DFT results

According to r2SCAN+rVV10, rhombohedral Be4ON2 (R3m, #160) has a shear modulus of 180 GPa and a Young's modulus of 425 GPa.
At the PET-MAD corrected by r2SCAN+U, by classical dynamics level, La2MgSnO6 (P21/c) (element: O, temperature: 1200, vacancies: 2) shows a log10 of O's tracer diffusion coefficient (or its upper limit) at 1200 K with 2% of its sites empty, in dynamics under a potential corrected by DFT of -6.86 cm²/s, a log ionic conductivity of O (or its upper limit) at 1200 K with 2% of its sites empty of -1.49 log₁₀ of S/cm and an activation energy of O's diffusion with 2% of its sites empty, in dynamics under a potential corrected by DFT of 0.64 eV.
At the r2SCAN+rVV10 level, Tl5Nb4Se8 (R3m) shows a magnetic moment of 0.00 μB/atom.
According to r2SCAN+U, monoclinic Ni16EuBa15O32 (Pm, #6) has a formation energy of -2.01 eV/atom.
At the HSE06+D3 level, trigonal SnCl2 (P-3m1, #164) shows a calculated band gap of 2.76 eV. As measured, SnCl2 (Pnma) has a band gap of 3.9 eV.
According to r2SCAN+rVV10, tetragonal CsB3H (I4/mmm, #139) has a bulk modulus of 43 GPa.
At the HSE06+D3 level, orthorhombic GaLiRbCsAs2 (Pbcm, #57) shows a formation energy of -0.71 eV/atom.
According to DD-RSH-CAM with spin-orbit coupling, monoclinic Al2CuLiS4 (Pc, #7) has a calculated band gap of 5.02 eV.
According to r2SCAN, the (001) surface plane of monoclinic SnHfO4 (P2/m, #10) has a surface energy of 1.49 J/m2.
According to r2SCAN, neutral V_N in orthorhombic Mg2GeSiN4 (Pmn2_1, #31) has a change of the net moment by a vacancy of 1 μB.
At the r2SCAN level, the (110) surface plane of cubic Ag3AsO4 (P-43n, #218) shows a surface energy of 0.40 J/m2.
At the r2SCAN level, the (10-10) surface plane of hexagonal Nb3C2As (P6_3/mmc, #194) (remark: on (10−10), O next to Nb, H to As, at a higher saddle than the lowest, with the bond at 1.47 Å) shows a transition-state energy for splitting H2O in r2SCAN of -0.14 eV.